Within DFT (r2SCAN), germanium(IV) selenide [Fdd2] (gap: HSE06, wavelength: 589, thickness: 500) is found to have a calculated Kane energy at the minimum direct band gap of 0.10 eV.
rhombohedral zinc orthogermanate (gap: own, wavelength: 589, thickness: 500) was studied in DFT (r2SCAN), where its calculated Kane energy at the minimum direct band gap equals 0.00 eV.